Computed values

crystal, symmetry, functional, DOS within ~0.2 eV of EF [states/eV per atom]
tantalum disilicide, "I4/mmm, tetragonal", optB88-vdW, 0.284